DFT results

## ordered HgSe0.4Te0.6 (space group C2), +3% biaxial strain in the (001) plane
Stillinger-Weber (force field) results
energy relative to the unstrained cell: 10.28 meV/atom
mean in-plane stress, positive in tension: 1.716 GPa

## ordered NiGe0.5Si0.5 (space group P21), -1% biaxial strain in the (001) plane
PET-OMat-S (machine-learned potential) results
energy relative to the unstrained cell: 0.789 meV/atom
mean in-plane stress, positive in tension: -0.945 GPa

## Li2GaAlGe2 (space group R3m), +3.6% shear strain between [11-20] and [0001]
SevenNet-l3i5+D3(BJ) (machine-learned potential) results
energy relative to the unstrained cell: 1.967 meV/atom
shear stress: 0.995 GPa

## TiSi2NbC4 (space group P3m1), -2.4% biaxial strain in the (0001) plane
PET-OMAD-S (machine-learned potential) results
energy relative to the unstrained cell: 15.96 meV/atom
mean in-plane stress, positive in tension: -9.088 GPa

## CsCl-type TiZn, +1.6% biaxial strain in the (001) plane
WC results
energy relative to the unstrained cell: 2.232 meV/atom
mean in-plane stress, positive in tension: 1.400 GPa

## ordered Mg0.2Zn0.8O (space group R-3m), -1.5% biaxial strain in the (0001) plane, other dimensions held
rigid-ion Morse (force field) results
energy relative to the unstrained cell: 6.054 meV/atom
mean in-plane stress, positive in tension: -7.359 GPa

## In2TeSe, sheet, -1% biaxial strain in its plane
DFT (PBEsol) results
energy relative to the unstrained cell: 1.189 meV/atom
mean in-plane stress, positive in tension: -0.313 N/m

## Ta5NbN6 (space group Cm), +3% uniaxial strain along [100], other dimensions held
PET-MAD-S 1.6 (machine-learned potential) results
energy relative to the unstrained cell: 15.21 meV/atom
uniaxial stress, positive in tension: 14.01 GPa

## gray tin (Sn), +0.5% biaxial strain in the (111) plane
GFN1-xTB (tight binding) results
energy relative to the unstrained cell: 0.611 meV/atom
mean in-plane stress, positive in tension: 0.512 GPa

## NbTa2O6 (space group P-3m1), -2.4% biaxial strain in the (0001) plane
CHGNet 0.3.0 (machine-learned potential) results
energy relative to the unstrained cell: 7.750 meV/atom
mean in-plane stress, positive in tension: -3.597 GPa

## Ga5InN6 (space group P3m1), -0.5% biaxial strain in the (0001) plane
GFN1-xTB (tight binding) results
energy relative to the unstrained cell: 0.421 meV/atom
mean in-plane stress, positive in tension: -0.991 GPa

## SiC (space group P3m1), +1.5% biaxial strain in the (0001) plane
DFT (PBE) results
energy relative to the unstrained cell: 8.169 meV/atom
mean in-plane stress, positive in tension: 8.152 GPa